At the r²SCAN+rVV10 level, Fm-3m Ag(100) on Fm-3m ScN(100) (remark: this method failed a lab check: work of separation) shows a W_sep of 1.01 J/m^2. At the r²SCAN+rVV10 level, P63/mmc AuSn(10-11) on F-43m BeTe(110) (remark: this method failed a lab check: work of separation) shows a W_sep of 0.63 J/m^2. According to r²SCAN with HSE06 band edges, Ti2Cu3 on an InGaAs2(110) substrate (remark: this method failed its lab check) has a Schottky barrier Φn of -0.37 eV and a Schottky barrier Φp of 0.89 eV. According to r²SCAN+rVV10, Au(111) on SrF2(111) (fluorite structure) has a metal–substrate distance of 2.66 Å.